Q: What does SevenNet-l3i5 (machine-learned potential) give for In3P2Sb in I-4m2?
A: The atomic volume is 30 A^3/atom.

Task: estimate the EAM (force field) result for L12 PtCu3.
Answer: atomic volume 12 A^3/atom

Q: What does GGA-PBE give for Y2Fe17C in C2/m?
A: The atomic volume is 13 A^3/atom.

Q: What does PET-MAD-S 1.6 (machine-learned potential) give for VNbC2 in P4/mmm?
A: The atomic volume is 10 A^3/atom.